Calculated properties

compound, symmetry, system, functional, remark, result, experimental value
hexagonal TiSiC2, P6_3mc, -, DFT-PBEsol, -, lowest ω_opt(Γ) (< 0 if imaginary) 103.4 cm-1, -
ZnAl2S4, Fd-3m, -, DFT-PBE, -, lowest ω_opt(Γ) (< 0 if imaginary) 120.2 cm-1; average high-frequency dielectric constant 6.390; static refractive index n(0) averaged over directions 2.528; refractive index difference ne − no 0.000, -
tetragonal NaCuSe, P4/nmm, +1.2% uniaxial strain along [110], PET-MAD-S 1.6 (machine-learned potential), -, lowest ω_opt(Γ) (< 0 if imaginary) 61.78 cm-1, -
BP, P-6m2, -, DFT (LDA), -, lowest ω_opt(Γ) (< 0 if imaginary) 54.16 cm-1, -
monoclinic W3Ta5, P2/m, -, PET-MAD-S 1.6 (machine-learned potential), -, lowest ω_opt(Γ) (< 0 if imaginary) 101.0 cm-1, -
rhombohedral Li4Tl3GaSe8, R3m, -, PET-OMAD-S (machine-learned potential), -, lowest ω_opt(Γ) (< 0 if imaginary) 29.75 cm-1, -
hexagonal TaNb3C4, P-6m2, -, MACE-MPA-0 (machine-learned potential), -, lowest ω_opt(Γ) (< 0 if imaginary) 99.64 cm-1, -
ZnAl2O4 spinel, Fd-3m, +1.5% biaxial strain in the (001) plane, DFT-PBE, -, lowest ω_opt(Γ) (< 0 if imaginary) 179.6 cm-1; average high-frequency dielectric constant 3.479; static refractive index n(0) averaged over directions 1.865; refractive index difference ne − no -0.013, "unstrained ZnAl2O4 (spinel, Fd-3m): refractive index 1.805 (at 589 nm, artificial)"
rhombohedral CuBiO3, R-3c, -, DFT-PBE, -, lowest ω_opt(Γ) (< 0 if imaginary) 54.16 cm-1, -
hexagonal SrGa2, P6/mmm, -0.8% uniaxial strain along [1-100], PET-OMAD-S (machine-learned potential), -, lowest ω_opt(Γ) (< 0 if imaginary) 80.96 cm-1, -
B4NP3, R3m, -, DFT-r2SCAN, -, lowest ω_opt(Γ) (< 0 if imaginary) 179.1 cm-1, -
trigonal CaBe2As2, P-3m1, -2% uniaxial strain along [0001], DFT-PBEsol, -, lowest ω_opt(Γ) (< 0 if imaginary) 87.78 cm-1, -
orthorhombic MnFe2Co3, Pmmm, -, MEAM (force field), -, lowest ω_opt(Γ) (< 0 if imaginary) 88.53 cm-1, -
In2SeS, -, sheet, PET-MAD-S 1.6 (machine-learned potential), -, lowest ω_opt(Γ) (< 0 if imaginary) 36.57 cm-1, -
monoclinic MgHg3Se4, Pm, -, MACE-MPA-0 (machine-learned potential), -, lowest ω_opt(Γ) (< 0 if imaginary) 18.88 cm-1, -
rhombohedral MgZnSSe, R3m, -, DFT-PBE, doubtful, lowest ω_opt(Γ) (< 0 if imaginary) 67.73 cm-1, -